amorphous InGaZnO4 (a-InGaZnO4), O atom (bonded to 1 In, 1 Ga and 2 Zn; to 1 In, 1 Ga and 1 Zn without the defect; 3.75 Å from the defect) at interstitial H (charge +1; as a hydroxyl; nearest metals Zn at 2.2 Å, Zn at 2.4 Å, In at 2.5 Å, Ga at 2.7 Å and Ga at 2.8 Å)
functional: r²SCAN
remark: not checked against measurements; a learned potential made the glass; without the cell's charged background, about 0.2 eV higher per unit of positive charge; with the core hole its sign may differ
initial-state oxygen 1s core-electron binding energy minus its mean value in the film without defects: 0.55 eV
initial-state ΔBE(O 1s) vs. the same atom without the defect: 0.27 eV